Calculated properties

Crystal	Case	Method	Remark	Result
bare (111) face of copper	reaction phenol → OPh* + H* (by O-H scission), simulation cell cross-section 0.88 nm²	r2SCAN+rVV10	-	O–H separation at the saddle point for the bond that breaks 1.42 angstrom; lower bound on the imaginary frequency of the transition state 1250 cm⁻¹; ΔE_ZPE of the transition state with respect to the isolated reactants -0.25 eV
bare cubic TaN(100), distorted	reaction BuPO3H2 → O2P(OH)Bu* + H* (by O-H scission, on the surface's metal atoms; BuPO3H2 = butylphosphonic acid), 1.54 nm² cell	r2SCAN+rVV10	a structure isn't fully relaxed; the ideal slab's distortion is peculiar to this cell	O–H separation at the saddle point for the bond that breaks 1.19 angstrom; lower bound on the imaginary frequency of the transition state 1364 cm⁻¹